Computed values

## Ca4DyO5 (I4/m)
hybrid DFT (HSE06) results
density: 4.88 g/cm^3
energy relative to competing phases: 98 meV atom⁻¹

## ScGeTaN4 (P41)
DFT (r2SCAN) results
modulus of rigidity (G): 134 GPa
Young modulus: 335 GPa

## BaCr2O4 (Pmmn)
r2SCAN+U results
bulk modulus B: 129 GPa

## CdSbAs(110) (I212121)
r2SCAN+rVV10 results
surface energy γ: 0.57 J/m2

## Cs2Sc(HPO3)2F (P-3m1)
DFT (r2SCAN) results
remark: without LO-TO splitting
highest phonon wavenumber at q = 0 (without LO–TO splitting): 2344 cm-1

## CuTiO3 (C2/m)
r2SCAN+U results
enthalpy of formation: -2.23 eV/atom

## PtTe (R-3m)
r2SCAN+D4 results
current spin polarisation (positive for majority spin): 0.00 %
root mean square Fermi velocity: 8.64 10⁵ m/s
plasma frequency ω_p along a: 6.66 eV
plasma energy along the b direction: 6.66 eV
plasma frequency ω_p along c: 4.93 eV
lowest plasma frequency ω_p along any direction: 4.93 eV

## Rh4PbBi3 (P-6m2)
DFT (PBEsol) results
V/N: 20.5 Å3/atom